compound & case & method & remark & result \\
\hline
In-substituted GaN in the zinc blende structure, with an In cation site fraction of 25% & stress-free, one quasi-random Ga36In12N48 cell & r2SCAN+rVV10 & - & mean atomic charge of Ga from Bader analysis 1.65 e; mean atomic charge of In from Bader analysis 1.55 e; mean atomic charge of N from Bader analysis -1.62 e \\
gaseous GaCpMe2 & name: (cyclopentadienyl)dimethylgallium & binary-encounter-Bethe (BEB) theory on Hartree-Fock orbitals with an ωB97M-V threshold & not checked against measurements & total electron-impact ionization cross section Q$_{ion}$(10 eV) 0.729 Å²; total electron-impact ionization cross section Q$_{ion}$(12 eV) 1.72 Å²; total electron-impact ionization cross section Q$_{ion}$(15 eV) 3.48 Å²; total electron-impact ionization cross section Q$_{ion}$(20 eV) 7.78 Å²; total electron-impact ionization cross section Q$_{ion}$(30 eV) 13.9 Å²; total electron-impact ionization cross section Q$_{ion}$(50 eV) 19.0 Å² \\
anatase-type TiO$_{2}$ with Hf occupying 4 of the Ti sites in 8 formula units & one quasi-random cell, stress-free, space group P21, the ideal anatase cell's axes a ≤ b, single domain at 0 K and fixed strain & r2SCAN+rVV10 with PBEsol's Born charges and ε∞ & this method missed its lab check; the cell is polar, so this may be a frozen ferroelectric's response & avg. static dielectric constant κ 45.7; ε$_{a}$(0) 58.0; zero-frequency dielectric constant for E ∥ b 58.0; static dielectric constant along c 21.0 \\
polar orthorhombic (Pca21) HfO2 with Ba on 3.12% of the cation sites and compensating vacancies on 1.56% of the O sites & (111) film at -1% biaxial strain, one quasi-random Hf31BaO63 cell, uniform polarization reversal with the polar and spacer layers swapping roles & r2SCAN+rVV10 & not checked against measurements & energy of the switched state relative to the initial state, with the dopant sites unchanged 38.5 meV per formula unit; P$_{s}$ along c (ΔP/2) 51.1 μC/cm2; P$_{s}$ (⊥ film plane) 30.1 μC/cm2 \\
Cu2O(100) with 5.6 bridging OH per nm² (a model of copper's native oxide) & reaction O-H* + Hf(NMe2)4 → O-Hf(NMe2)3* + HNMe2 (Hf(NMe2)4 = tetrakis(dimethylamido)hafnium) at a full inhibitor layer of ethanol (bound by EtOH + OH* → C2H5O* + H2O; 5.6 per nm²), less one molecule per cell,, 1.43 nm² cell, gas at 10 Pa & transition-state theory on HSE06-D3(BJ)//r2SCAN+rVV10 & not checked against measurements; with estimated vibrations & Arrhenius activation energy of the reaction from the adsorbed state at 250 °C 1.18 eV; decadic logarithm of the rate coefficient in s⁻¹ for reaction out of the adsorbed state at 250 °C -2.5; base-10 logarithm of the reverse rate coefficient in s⁻¹ at 250 °C 7.3; log10 of the reactive sticking coefficient at 250 °C -15.7 \\
amorphous SrTiO$_{3}$ network & reaction Sr-O + H2O → Sr-OH + H-O of one molecule with one Sr-O bond, at one 2.63 Å bond picked for a low transition state, with the attacked Sr bonded to 7 O, and the leaving O to 1 Ti and 3 Sr at angles of 90°, 118° and 145° to the bond & PBE0-D3(BJ) on r2SCAN+rVV10 geometries & a learned potential made the glass & calculated Γ-point band gap of the cell before the molecule is introduced 5.50 eV; calculated HOMO–LUMO gap of the reactant-complex cell at Γ 5.47 eV \\
unsupported (10$\bar{1}$0) nanosheet of 6 cation layers taken from the wurtzite polymorph of ZnO (P6_3mc) & 2×1 cell, with 1 × (3 O replaced by 2 N) on each face per 34 Å² cell & r2SCAN+rVV10 & the same calculation in HSE06 missed its lab check; the k-mesh can miss a band edge & bulk-referenced ionization potential (average of the two surfaces) 5.67 eV \\
amorphous InGaZnO$_{4}$ generated with a cooling rate of 3 K/ps & O atom (bonded to 1 In, 1 Ga and 2 Zn; 2.91 Å from the defect) at an O vacancy holding two H (charge +2; as one H on metal and a hydroxyl; the missing O was bonded to 1 In, 1 Ga and 1 Zn; nearest metals In at 2.0 Å, Ga at 2.0 Å, Zn at 2.5 Å, Zn at 2.9 Å and Ga at 2.9 Å) & LAK on r2SCAN geometries & such values missed their lab check; a learned potential made the glass & C_Q(¹⁷O) -2.54 MHz \\
Sb substituting for Ta in amorphous Ta$_{2}$N & mean over sites & RPBE on r2SCAN geometries & not checked against measurements; a learned potential made the glass; only 1 site gave a value; sites were chosen for an easy hop of the host's atom & barrier to jump into a neighbouring Ta vacancy 1.74 eV \\
anatase TiO2 with 1 Mg for Ti and 1 O vacancy in 12 formula units & lowest arrangement found, stress-free, space group P1, the ideal anatase cell's axes a ≤ b & LDA & the same calculation in PBEsol on the r2SCAN+rVV10 structure missed its lab check & optical dielectric constant ε$_{opt}$ (E ∥ a) 6.21; high-frequency dielectric constant along b 5.79; optical permittivity ε$_{∞}$ along c 5.70 \\
amorphous MoO$_{3}$ with 4.1 OH/nm² (model of the native oxide on Mo) & reaction OH* + aniline → NHPh* + H2O, 1.46 nm² cell & r2SCAN+rVV10 & not checked against measurements; one patch of a glass that a learned potential made & overall energy change of reaction from isolated reactants to isolated products -0.11 eV \\
gaseous c-C4F8O & name: octafluorotetrahydrofuran & PBE0-D3(BJ)//ωB97X-D3(BJ) & not checked against measurements & adiabatic EA (large bond elongation in the anion) 0.19 eV; vertical detachment energy of the anion (strongly elongated geometry) 3.18 eV \\
distorted, bare (100) slab of cubic TaN & reacted N2O (split into N2 (on Ta) and O (on Ta)), coverage 0.65 per nm² & r2SCAN on r2SCAN+rVV10 geometries & the thin slab distorts; the surface is metastable, as it has a lower form; other products may be lower & WF after adsorption 3.79 eV \\
β-Si3N4(0001) with 6.0 F and 6.0 NH per nm² & ligand transfer F* + Sn(acac)2 → acac* + SnF(acac), which hands acac to a top Si atom (originally bonded to 3 N and 1 F), 1.50 nm² cell & rev-vdW-DF2//r2SCAN+rVV10 & not checked against measurements; the product has a lower form & ΔE$_{r}$ from isolated reactants to desorbed products 0.79 eV; desorption energy of the product molecule 0.92 eV \\
monoclinic (P21/c) Hf0.5Zr0.5O2 with Ga on 12.5% of the cation sites and Ta on 12.5% of the cation sites & stress-free, one quasi-random Hf12Zr12Ga4Ta4O64 cell & r²SCAN & not checked against measurements & shortest pseudocubic lattice parameter 5.087 Å; middle pseudocubic lattice parameter 5.107 Å; longest pseudocubic lattice parameter 5.322 Å \\
indium-doped tetragonal Hf$_{0.5}$Zr$_{0.5}$O$_{2}$ (space group P42/nmc) with In on 12.5% of its cation sites and compensating vacancies on 3.12% of its O sites & stress-free, one quasi-random Hf14Zr14In4O62 cell & r2SCAN+rVV10 & - & average effective coordination number of In 6.1; average bond length of In 2.189 Å; average effective coordination number of Hf 6.6; average bond length of Hf 2.139 Å; average effective coordination number of Zr 6.7; average bond length of Zr 2.152 Å \\
the reactant complex of the gas-phase reaction Ru(chd)(CO)2 + Si(OH)(OSiH3)3 → RuH(OSi(OSiH3)3)(chd)(CO)2 & singlet; second reactant: a molecular model of a lone silanol; surface modeled: silica; chd: 1,3-cyclohexadiene & PBE0-D3(BJ)//ωB97X-D3(BJ) & not checked against measurements & enthalpy relative to the separated reactants at 298 K -131.8 kJ mol⁻¹ \\
(111) superlattice composed of the perovskites SrTiO$_{3}$ and CaZrO$_{3}$ & 1 and 1 cation planes in turn, stress-free, space group Pc, pseudocubic axes a ≤ b ≤ c & r2SCAN+rVV10 & not checked against measurements; omits the quantum motion that keeps real SrTiO3 non-polar & average Ti polar off-centering along a 0.003 Å; mean polar displacement Δ_Ti along b 0.009 Å; mean polar off-centring of titanium along the c axis 0.009 Å \\
amorphous oxide with a metal composition of In:Ga:Zn = 2:1:3 & O atom (bonded to 1 In and 3 Zn; 3.32 Å from the defect) at interstitial H (charge -1; as H on metal; nearest metals Zn at 1.6 Å, Zn at 1.9 Å, Zn at 2.1 Å, Zn at 2.3 Å and Zn at 3.0 Å) & r²SCAN & not checked against measurements; a learned potential made the glass; usually not the lowest form at this charge; without the cell's charged background, about 0.2 eV higher per unit of positive charge; with the core hole its sign may differ & initial-state O 1s core-level binding energy shift relative to the O average in the defect-free film -0.10 eV; O 1s binding energy shift without final-state effects, relative to the same atom in the absence of the defect 0.03 eV \\
CHCHCHCHCH* formation from adsorbed cyclopentadienyl on Ru(10$\bar{1}$1) & - & RPBE//rev-vdW-DF2 & - & forward barrier E$_{a}$,fwd, referenced to the adsorbed reactant 0.58 eV \\
amorphous In-Ga-Zn oxide (In:Ga:Zn = 1:2:1) & Ga atom (bonded to 4 O at 1.82 to 1.89 Å) (the higher in coupling of 2 such), defect-free, quenched sample 2 & r²SCAN & such values missed their lab check; a learned potential made the glass & C_Q(⁷¹Ga) 19.9 MHz; quadrupolar asymmetry 0.45 \\
Bi at the Σ9 symmetric tilt grain boundary with [1$\bar{1}$0] tilt axis and (221) habit plane in fcc Al & substituting for Al 3.0 Å from the boundary plane, one solute atom per 0.96 nm² & r²SCAN & this method missed its lab check & solute segregation energy, referenced to a substitutional site in bulk Al (negative values favour segregation) -0.39 eV \\
a free-standing (-111) film of 6 cation layers cut from monoclinic (P21/c) HfO2 & bare, doped with 1 La for Hf and 1 interstitial H per 44 Å² cell, dopants in the second cation layer & one-shot HSE06 on r2SCAN+rVV10 orbitals and geometries & the same calculation in r2SCAN+rVV10 missed its lab check & segregation energy relative to the film center (negative if favorable) -0.111 eV per La \\
elementary step TiI4* + AlI2* → AlI3* + TiI3* on Al-terminated Al3Ti(110) & - & optB88-vdW//rev-vdW-DF2 & the same calculation in rev-vdW-DF2 missed its lab check; close to its periodic image, so may depend on the cell's size; further bonds break past the saddle & activation energy E$_{a}$ (reference: reactants adsorbed separately) 0.24 eV \\